Simulation summary

1. orthorhombic Li₅Lu₅Mg₂O₁₂ in F222: r2SCAN meta-GGA electronic permittivity by r2SCAN 3.63
2. Ti12O7 in P312: r2SCAN meta-GGA density 5.19 g/cm³, energy above competing phases 32 meV/atom, cohesive energy 6.13 eV/atom, states at Fermi level 0.42 per eV per atom
3. monoclinic NiTa₂Se₅: r2SCAN+rVV10 density 7.64 g/cm³, energy above competing phases -27 meV/atom, cohesive energy 5.22 eV/atom, states at Fermi level 0.07 per eV per atom
4. rhombohedral Be₂BO₂N in R3m: DFT (PBE) formation energy -2.14 eV/atom
5. rhombohedral RbWF₇ in R3: r2SCAN meta-GGA net magnetic moment 0.00 μB/atom
6. tetragonal MnCu₂BeAs in P4/nmm: r2SCAN+rVV10 formation energy -0.16 eV/atom
7. ZrPb2 in P6222: r2SCAN meta-GGA density 11.18 g/cm³, energy above competing phases 72 meV/atom, cohesive energy 3.93 eV/atom, states at Fermi level 0.49 per eV per atom
8. monoclinic CuRhO(AsO₄) in C2/c: r2SCAN meta-GGA largest atomic moment 0.63 μB, magnetisation 0.00 T, lead of parallel spins over the best other order -8.1 meV per magnetic atom